- P on W's site in amorphous W64B20N16, mean over sites: RPBE on r2SCAN geometries (remark: not checked against measurements; a learned potential made the glass; some hops don't start from their lowest state; some hops differ from the host atom's; only 2 sites gave a value; sites were chosen for an easy hop of the host's atom) binding energy to a neighboring W vacancy (positive = attractive) 0.03 eV, Q − Q_self for the vacancy hop, with W as the self-diffusing atom (barrier difference less binding) -0.58 eV
- W-site Y in amorphous W50Si20N30, mean of the per-site values: PBEsol on r2SCAN geometries (remark: not checked against measurements; a learned potential made the glass; the glass settled further at some sites; some hops differ from the host atom's; sites were chosen for an easy hop of the host's atom) binding energy to a neighboring W vacancy (positive = attractive) 1.39 eV
- W-site Li in amorphous W36Si14N50, mean of the per-site values: RPBE on r2SCAN geometries (remark: not checked against measurements; a learned potential made the glass; only 1 site gave a value; sites were chosen for an easy hop of the host's atom) binding energy to a neighboring W vacancy (positive = attractive) -0.27 eV, Q − Q_self for the vacancy hop, with W as the self-diffusing atom (barrier difference less binding) -0.98 eV